DFT results

Within scattering in proportion to the density of states in r2SCAN, LiSbTe2 (space group R-3m) (temperature: 600, doping: 19) is found to have a Seebeck coefficient α at 600 K for 10¹⁹ cm⁻³ electron doping with relaxation time τ ∝ 1/DOS of -365 μV/K and a p-type Seebeck coefficient S (10¹⁹ cm⁻³, 600 K, DOS-proportional scattering) of 380 μV/K.